Computed values

Al3Fe6Si2V (space group Cmmm, No. 65), +1.6% uniaxial strain along [001] by HSE06 -> calculated E_gap 0.00 eV
CuSnS3 (space group R-3) by r2SCAN+D3(BJ) -> lowest optical-branch frequency at the BZ center (negative for an imaginary mode) 66.17 cm-1
Ba2F2S (space group P-3m1, No. 164), on the lattice of Sr2SF2 by vdW-DF-C09 -> calculated smallest direct gap 3.428 eV
In3Pd3Pt3Sc2Zr (space group Imm2, No. 44), +2% biaxial strain in the (100) plane by PBEsol (remark: without LO-TO splitting) -> ω_max(Γ) 214 cm-1
Cu2S2Se2SiZn (space group Fmm2, No. 42) by LDA (remark: without LO-TO splitting) -> ω_max(Γ) 461 cm-1
Br2Cl4Rb2Ti (space group I4/mmm, No. 139) by B3PW91 -> calculated E_gap 3.33 eV
PNO2F6 (space group Cmmm) by rVV10 -> E_form -1.83 eV/atom
Mg2RuSn (space group P63/mmc) by vdW-DF2 -> volume per atom 20.8 Å3/atom
B2 CoSc by HSE06 -> magnetic moment 0.15 μB per atom
ilmenite lithium niobate by optB88-vdW -> calculated E_gap 3.83 eV; vs measured: LiNbO3 (trigonal, R3c): band gap 4.0 eV
BiIO6Rb2 (space group Fm-3m, No. 225) by LDA -> average electron effective mass 0.24 m₀
L12 Pd3Ti (space group Pm-3m, No. 221), -0.75% biaxial strain in the (111) plane by MEAM (force field) -> E_strain 1.574 meV atom⁻¹, average in-plane stress (tensile positive) -2.301 GPa
ordered Cs0.25K0.25Rb0.5LiTe (space group I4mm, No. 107), -0.75% biaxial strain in the (001) plane by r2SCAN (remark: without LO-TO splitting) -> ω_max(Γ) 322 cm-1
AlFeO2Sc6 (space group Fm-3m, No. 225) by MACE-MPA-0 (machine-learned potential) -> bulk modulus 81 GPa
Rh3Sb (space group Pm-3m, No. 221), -1.2% biaxial strain in the (001) plane by OFR2 -> volume per atom 14.8 Å3/atom
Heusler AgAuZn2 by r2SCAN-L (remark: doubtful: it includes the strain energy of another functional's geometry) -> E_form -0.11 eV/atom